First-principles data

With r²SCAN, we obtain for AsTeO5 (C2/c, #15) a colour CIELAB (L*) of 36, a colour CIELAB (a*) of 6, a colour CIELAB (b*) of -13 and a colour CIELAB (C*) of 14. With r²SCAN, we obtain for Ni2ZnIn2 (P-3m1) a colour CIELAB (L*) of 75, a colour CIELAB (a*) of 0.00, a colour CIELAB (b*) of -3 and a colour CIELAB (C*) of 3.